First-principles data

## Sr₃Sc(BO₃)₃ (space group R-3, #148), neutral B vacancy defect (Vac_{B}), boron chemical potential at its upper limit
r2SCAN results
formation enthalpy: 9.25 eV

## La2O2Te (space group I4/mmm), neutral Te vacancy, Te-rich
r2SCAN results
formation enthalpy: 4.29 eV

## AlTi₄N₃ MAX phase, neutral Al vacancy defect (Vac_{Al}), aluminum chemical potential at its upper limit
r2SCAN results
formation enthalpy: 3.41 eV

## YB12 (space group Fm-3m), neutral B vacancy, B-rich
r2SCAN results
formation enthalpy: 3.63 eV

## Ag₂B₂SeS₃ (space group C2, #5), neutral Ag vacancy defect (Vac_{Ag}), silver chemical potential at its upper limit
r2SCAN results
formation enthalpy: 0.43 eV

## Li₆Zr₆HCl₁₈ (space group P1, #1), neutral Zr vacancy defect (Vac_{Zr}), under Zr-rich growth conditions, 1a site at x = 0.64, y = 0.68, z = 0.21
r2SCAN results
formation enthalpy: 2.13 eV

## half-Heusler MgNiSb (space group F-43m, #216), neutral Ni vacancy defect (Vac_{Ni}), nickel chemical potential at its upper limit
r2SCAN results
formation enthalpy: 0.35 eV

## WNiP (space group P-62m, #189), neutral W vacancy defect (Vac_{W}), tungsten chemical potential at its upper limit
r2SCAN results
formation enthalpy: -0.73 eV

## NaFe₃(SO₄)₂(OH)₆ (space group C2, #5), neutral Fe vacancy defect (Vac_{Fe}), 4c site (0.25, 0.73, 1.0), under Fe-rich conditions
r2SCAN+U results
formation enthalpy: 8.02 eV

## TlSe-type In₀.₅Ga₀.₅Se, neutral In vacancy defect (Vac_{In}), indium chemical potential at its upper limit
r2SCAN+rVV10 results
remark: Another defect let the crystal relax to a form that is 35 meV per atom lower, so the crystal is unstable at 0 K, and these numbers are for the undistorted form
formation enthalpy: 0.34 eV

## LaRu₂Al₂B (space group P4/mmm, #123), neutral Ru vacancy defect (Vac_{Ru}), ruthenium chemical potential at its upper limit
r2SCAN results
formation enthalpy: 2.91 eV

## Ca₄AsNTe (space group Cmcm, #63), neutral Ca vacancy defect (Vac_{Ca}), 4c site (0, 0.4, 0.25), under Ca-rich conditions
r2SCAN+rVV10 results
formation enthalpy: 3.29 eV

## antifluorite Mg₂Sn, neutral Sn vacancy defect (Vac_{Sn}), tin chemical potential at its upper limit
r2SCAN results
formation enthalpy: 3.11 eV

## B2 HfCo, neutral Co vacancy defect (Vac_{Co}), cobalt chemical potential at its upper limit
r2SCAN results
formation enthalpy: 1.95 eV

## BeSiAsP (space group Cc, #9), neutral As vacancy defect (Vac_{As}), arsenic chemical potential at its upper limit
r2SCAN results
formation enthalpy: 3.44 eV

## Ta₂Cr₂C₃ (space group C2/m, #12), neutral Cr vacancy defect (Vac_{Cr}), chromium chemical potential at its upper limit
r2SCAN results
formation enthalpy: 2.65 eV